First-principles data

1. Pt3CaB (space group P4mm): optPBE-vdW ΔE_f -0.74 eV per atom
2. Al2Cu2Ru (space group Cm): r2SCAN+rVV10+SOC ΔE_f -0.30 eV per atom
3. Y2ZrN3 (space group P-3m1): PET-OMAD-S (machine-learned potential) ΔE_f -1.93 eV per atom
4. SrSiP (space group P4/nmm): MACE-MPA-0 (machine-learned potential) ΔE_f -0.55 eV per atom
5. Ir2V3Nb3 (space group R32): r2SCAN+SOC ΔE_f -0.49 eV per atom
6. GaBa3O5 (space group I4/mcm): SCAN+rVV10 ΔE_f -2.62 eV per atom
7. ZnBaSi (space group P63/mmc): optB86b-vdW ΔE_f -0.43 eV per atom
8. Hg2MgSe3 (space group Cmc21): DFT-LDA ΔE_f -0.50 eV per atom
9. Cu3Ni2Sr (space group P6/mmm): PET-OMat-S (machine-learned potential) ΔE_f -0.05 eV per atom
10. Al4NiPtRh2 (space group R-3m): DFT-LDA ΔE_f -0.91 eV per atom
11. AgGaC4P2N2 (space group Cmm2): r²SCAN ΔE_f 0.69 eV per atom
12. AuZr2P (space group Amm2): r²SCAN ΔE_f -0.94 eV per atom